Computed values

α-niobium subcarbide (Pnma), W_Nb center (site 2 of 2), 1 in every 16 substituted
functional: GGA-PBEsol
density of states N(E) averaged over approximately EF ± 0.4 eV: 0.412 states/eV per atom

Mg2ZnWO6 (R3), Ca substituting for Mg (site 2 of 2), 1 in 8
functional: DD-r2SCANH
calculated width of the largest electronic gap close to EF: 5.476 eV
calculated E_LUMO − E_HOMO: 5.476 eV